DFT results

TiMo5Al2 (space group P-4m2); AM05; volume per atom: 14.9 Å3/atom
IBr3 (space group P-1); HSE06+D3; electron effective mass: 0.47 mₑ
AuPF6 (space group F-43m); DFT-LDA (remark: doubtful); hole effective mass (harmonic mean over directions): 3.270 mₑ
RbLiCuAs (space group P21/m); evGW0@PBEsol; computed E_gap: 0.98 eV
C4H10N2O2 (space group Pnma), +0.8% (100) biaxial strain; r2SCAN+D3(BJ); electron effective mass: 2.23 mₑ
GeSi4C (space group Imm2), +1.6% uniaxial strain along [010]; r2SCAN meta-GGA; volume per atom: 17.1 Å3/atom
NaAgBaFeV2O8 (space group P3m1), biaxially strained by +2% in the (0001) plane, cell otherwise fixed; r2SCAN meta-GGA (remark: doubtful: a missing or small moment may come from starting with too little spin, or none); computed minimum direct band gap: 1.485 eV
Mg4ZnGa (space group P4/mmm), -1.5% [100] uniaxial strain; DFT (PBEsol); electronic DOS in a window of about ±0.2 eV centered on the Fermi energy: 0.408 states/eV per atom; strain-induced change in total energy: -0.010 meV per atom; uniaxial stress σ (positive in tension): -0.072 GPa